When the band of the symmetric Si-H stretch of SiH2 bonded to Ge and Si (mixed with the Si-H stretch of SiH3 bonded to Si; one mode per cell) at the reacting site after the step Si2H6(g) → Si2H5* + H* (at neighbouring atoms of two dimers in one row (bare Si and bare Ge)) on clean Si(001)-(2×1) surface (A_cell = 2.4 nm²) is calculated with rev-vdW-DF2 (remark: not checked against measurements; the product may have lower forms), the infrared intensity (per cell, field normal to the surface) is 5.5 km/mol.

When the band of the torsion of OH bonded to Si (one mode per cell) at the reacting site before the step O-H* + O-SiMe2(NMe2)* → (O)2SiMe2* + HNMe2 (earlier: SiMe2(NMe2)2 binds at O-H and loses NMe2 as HNMe2) on amorphous SiO2 with 4.1 OH per nm² (1.5 nm² cell) is calculated with r²SCAN+rVV10 (remark: not checked against measurements; one small patch, and a learned potential made the glass), the infrared intensity (per cell, field normal to the surface) is 2.4 km/mol.